{"compound": "Zr6CdIn", "space_group": "F4_132", "system": "2 + 2 superlattice", "method": "r2SCAN", "volume per atom [Å3/atom]": 22.3}
{"compound": "SnPbO2", "space_group": "Pmn2_1", "system": "2 + 2 superlattice", "method": "rev-vdW-DF2", "hole effective mass (harmonic mean over directions) [m0]": 1.455}
{"compound": "Ag2BrI", "system": "sheet", "method": "HSE06@PBE", "remark": "doubtful", "electron affinity χ [eV]": 4.04}
{"compound": "Fe2CoGe", "space_group": "F-43m", "method": "PET-OMat-S (machine-learned potential)", "volume per atom [Å3/atom]": 11.7}
{"compound": "SrY2Se2S2", "space_group": "P2/m", "system": "1 + 1 superlattice", "method": "WC", "remark": "doubtful", "hole effective mass (harmonic mean over directions) [m0]": 0.538}
{"compound": "NiRuAl3", "space_group": "Cmmm", "system": "1 + 1 superlattice", "method": "LAK", "remark": "doubtful: it includes the strain energy of another functional's geometry", "heat of formation [eV atom⁻¹]": -0.61}
{"compound": "Pd2AlCu", "space_group": "P4/mmm", "system": "1 + 1 superlattice", "method": "SG4", "heat of formation [eV atom⁻¹]": -0.63}
{"compound": "HfMn2P2", "space_group": "I4/mmm", "method": "PBEsol+DMFT", "largest long-lived d-shell local moment in the paramagnetic state [μ_B]": 0.285, "largest instantaneous d-shell moment m_inst [μ_B]": 1.828, "QP mass enhancement": 1.318}